{"compound": "P-6m2 WN(0001) on R-3c Al2O3(0001)", "method": "r²SCAN+rVV10 with HSE06 band edges", "remark": "this method failed a lab check: a barrier's change between two metals on one substrate", "electron barrier [eV]": 2.80, "hole barrier [eV]": 5.40}
{"compound": "P21/m MoTe2(001) on Pm-3m ScF3(110)", "method": "r²SCAN+rVV10 with HSE06 band edges", "remark": "this method failed a lab check: a barrier's change between two metals on one substrate", "electron barrier [eV]": 1.90, "hole barrier [eV]": 6.90}
{"compound": "Nb(110)–baddeleyite-structured HfO2(001) interface", "method": "r²SCAN+rVV10 with HSE06 band edges", "electron barrier [eV]": 1.40}
{"compound": "Fd-3m LiZn(110) on R-3c InF3(10-14)", "method": "r²SCAN+rVV10 with HSE06 band edges", "remark": "this method failed a lab check: a barrier's change between two metals on one substrate", "electron barrier [eV]": -0.0428, "hole barrier [eV]": 6.48}
{"compound": "P4/mmm TiAl(001) on Fm-3m Li3Sb(111), fit 3", "method": "r²SCAN+rVV10 with HSE06 band edges", "remark": "this method failed a lab check: a barrier's change between two metals on one substrate", "electron barrier [eV]": -0.00147, "hole barrier [eV]": 1.03}
{"compound": "4H-SiC–amorphous AlLaO3 interface", "method": "r²SCAN with hybrid band edges", "remark": "a learned potential made the glass; this method failed a lab check: barrier for electrons", "electron barrier [eV]": 0.792}
{"compound": "tetragonal Zr3Te(101)/cubic C(110), coincidence cell 2", "method": "r²SCAN+rVV10 with HSE06 band edges", "remark": "this method failed a lab check: a barrier's change between two metals on one substrate", "electron barrier [eV]": 4.34, "hole barrier [eV]": 0.963}
{"compound": "monoclinic CuAl(001)/antifluorite K2Te(110), coincidence cell 2", "method": "r²SCAN+rVV10 with HSE06 band edges", "remark": "this method failed a lab check: a barrier's change between two metals on one substrate", "electron barrier [eV]": 1.02, "hole barrier [eV]": 1.76}
{"compound": "tetragonal Sn(100)/cubic BaZrO3(110)", "method": "r²SCAN+rVV10 with HSE06 band edges", "remark": "this method failed a lab check: a barrier's change between two metals on one substrate", "electron barrier [eV]": 0.846, "hole barrier [eV]": 3.83}
{"compound": "film of Hf3Si2 on BAs(001)", "method": "r²SCAN with HSE06 band edges", "remark": "this method failed a lab check: a barrier's change between two contacts on one III–V crystal; this method failed a lab check: a barrier's change between two nitrides or other such compounds on Si or Ge", "electron barrier [eV]": 1.40, "hole barrier [eV]": 0.361}
{"compound": "R-3m PtCoO2(01-12) on Fm-3m BaSe(100)", "method": "r²SCAN+rVV10 with HSE06 band edges", "remark": "this method failed a lab check: a barrier's change between two metals on one substrate", "electron barrier [eV]": 1.37, "hole barrier [eV]": 1.30}
{"compound": "trigonal SiTe2(10-10)/cubic GaP(111)A, coincidence cell 3", "method": "r²SCAN+rVV10 with HSE06 band edges", "remark": "this method failed a lab check: a barrier's change between two metals on one substrate", "electron barrier [eV]": 0.663, "hole barrier [eV]": 1.55}
{"compound": "TaN(100)/MoTe2 monolayer junction", "method": "r²SCAN+rVV10 with HSE06 band edges", "remark": "this method failed a lab check: a barrier's change between two contacts, against spectra", "electron barrier [eV]": 0.463, "hole barrier [eV]": 0.913}
{"compound": "bct In(001)/cubic MgS(100)", "method": "r²SCAN+rVV10 with HSE06 band edges", "remark": "this method failed a lab check: a barrier's change between two metals on one substrate", "electron barrier [eV]": 1.54, "hole barrier [eV]": 2.29}
{"compound": "cubic AcH2(110)/orthorhombic CsS(101)", "method": "r²SCAN+rVV10 with HSE06 band edges", "remark": "this method failed a lab check: a barrier's change between two metals on one substrate", "electron barrier [eV]": 0.172, "hole barrier [eV]": 2.53}
{"compound": "tetragonal CuAl2(101)/B1 MgO(100), coincidence cell 2", "method": "r²SCAN+rVV10 with HSE06 band edges", "remark": "this method failed a lab check: a barrier's change between two metals on one substrate", "electron barrier [eV]": 3.08, "hole barrier [eV]": 3.61}
{"compound": "Fm-3m Al(110) on Cmcm InPO4(112)", "method": "r²SCAN+rVV10 with HSE06 band edges", "remark": "this method failed a lab check: a barrier's change between two metals on one substrate", "electron barrier [eV]": 0.394, "hole barrier [eV]": 4.13}
{"compound": "inverse perovskite Ti3AlN(100)/B1 MgO(100)", "method": "r²SCAN+rVV10 with HSE06 band edges", "remark": "this method failed a lab check: a barrier's change between two metals on one substrate", "electron barrier [eV]": 2.19, "hole barrier [eV]": 4.50}
{"compound": "TaC on ZnS(110)", "method": "r²SCAN with HSE06 band edges", "remark": "this method failed a lab check: a barrier's change between two contacts on one III–V crystal; this method failed a lab check: a barrier's change between two nitrides or other such compounds on Si or Ge", "electron barrier [eV]": 1.13, "hole barrier [eV]": 2.23}
{"compound": "Ir(001)–corundum-structured In2O3(01−12) interface", "method": "r²SCAN+rVV10 with HSE06 band edges", "electron barrier [eV]": -0.0457}
{"compound": "P63/mmc Co(10-10) on P4/nmm CaHBr(001)", "method": "r²SCAN+rVV10 with HSE06 band edges", "remark": "this method failed a lab check: a barrier's change between two metals on one substrate", "electron barrier [eV]": 1.42, "hole barrier [eV]": 3.73}
{"compound": "Fm-3m TbAs(100) on Fm-3m LiI(100)", "method": "r²SCAN+rVV10 with HSE06 band edges", "remark": "this method failed a lab check: a barrier's change between two metals on one substrate; 4f levels left out", "electron barrier [eV]": 2.82, "hole barrier [eV]": 2.15}
{"compound": "Ho on AlSb(001)", "method": "r²SCAN with HSE06 band edges", "remark": "this method failed a lab check: a barrier's change between two contacts on one III–V crystal; this method failed a lab check: a barrier's change between two nitrides or other such compounds on Si or Ge; 4f levels left out", "electron barrier [eV]": 0.599, "hole barrier [eV]": 0.973}
{"compound": "RhTe2/PtTe2 monolayer junction", "method": "r²SCAN+rVV10 with HSE06 band edges", "remark": "this method failed a lab check: a barrier's change between two contacts, against spectra", "electron barrier [eV]": 0.830, "hole barrier [eV]": -0.179}
{"compound": "Pm-3m NdCd(110) on F-43m ZnS(110)", "method": "r²SCAN+rVV10 with HSE06 band edges", "remark": "this method failed a lab check: a barrier's change between two metals on one substrate; 4f levels left out", "electron barrier [eV]": 1.05, "hole barrier [eV]": 2.35}
{"compound": "cubic Fe(100)/B3 AlSb(100), coincidence cell 2", "method": "r²SCAN+rVV10 with HSE06 band edges", "remark": "this method failed a lab check: a barrier's change between two metals on one substrate", "electron barrier [eV]": 1.28, "hole barrier [eV]": 0.271}
{"compound": "Fm-3m Au(110) on Pm-3m BaZrO3(110), fit 2", "method": "r²SCAN+rVV10 with HSE06 band edges", "remark": "this method failed a lab check: a barrier's change between two metals on one substrate", "electron barrier [eV]": 1.89, "hole barrier [eV]": 2.79}
{"compound": "cubic YSb(100)/cubic BAs(100), coincidence cell 2", "method": "r²SCAN+rVV10 with HSE06 band edges", "remark": "this method failed a lab check: a barrier's change between two metals on one substrate", "electron barrier [eV]": 1.55, "hole barrier [eV]": 0.205}
{"compound": "face-centered cubic Au(111)/orthorhombic ZnSiN2(120)", "method": "r²SCAN+rVV10 with HSE06 band edges", "remark": "this method failed a lab check: a barrier's change between two metals on one substrate", "electron barrier [eV]": 2.71, "hole barrier [eV]": 2.17}
{"compound": "hexagonal HfB2(0001)/4H SiC(0001)B, coincidence cell 3", "method": "r²SCAN+rVV10 with HSE06 band edges", "remark": "this method failed a lab check: a barrier's change between two metals on one substrate", "electron barrier [eV]": 0.664, "hole barrier [eV]": 2.48}
{"compound": "face-centered cubic Pt(110)/orthorhombic LaFeO3(100)", "method": "r²SCAN+rVV10 with HSE06 band edges", "remark": "this method failed a lab check: a barrier's change between two metals on one substrate", "electron barrier [eV]": 2.13, "hole barrier [eV]": 1.52}
{"compound": "P63/m Nb3Te4(10-10) on P4/nmm WO3(001)", "method": "r²SCAN+rVV10 with HSE06 band edges", "remark": "this method failed a lab check: a barrier's change between two metals on one substrate", "electron barrier [eV]": -0.570, "hole barrier [eV]": 2.23}